| crystal | space group | case | functional | remark | result |
|---|---|---|---|---|---|
| α-Al2O3 | R-3c, #167 | interstitial Rh (Rh(i)), charge +3, atom: Al with 6 O at 1.86 to 1.91 Å, 1 Rh at 2.25 Å and 1 Al at 2.30 Å, part of the defect | r²SCAN | - | ground-state partial charge on aluminum from Bader analysis 2.48 e; Bader charge difference Δq of Al (defective minus pristine crystal) -0.03 e |
| AlN(0001) with 75% F coverage relative to the top-layer Al sites | - | surface Al atom (bonded to 3 N, and to C of the adsorbate; 1.7 Å below the adsorbate-free surface's top heavy atom) beside reacted AlMe2Cl (split into C2H6Al (on Al and F) and Cl (on Al)), coverage 1.00 × 10¹⁴ cm⁻² | r²SCAN on r²SCAN+rVV10 geometries | the slab has an unscreened polarization field; other products may be lower | initial-state Bader charge of Al (no core hole) 2.38 e; Q_Bader of Al (final state, incl. core-hole charge) 2.57 e |